First-principles data

We ran LDA on RbSr2O6At (space group R-3, #148) and found that its average electron effective mass is 0.64 mₑ.
When Ge2AlTaO6 (space group Pmm2, #25) is calculated with HSE06, the computed bandgap energy is 2.9 eV.
When Mg3Sc2Ru (space group P4/mmm, #123) is calculated with optB88-vdW, the electronic DOS in a window of about ±0.2 eV centered on the Fermi energy is 0.468 states/eV per atom.
We ran r²SCAN+rVV10 on Hf3Ir6Zn2Ga (space group Immm) and found that its electronic DOS in a window of about ±0.4 eV centered on the Fermi energy is 0.264 states/eV per atom.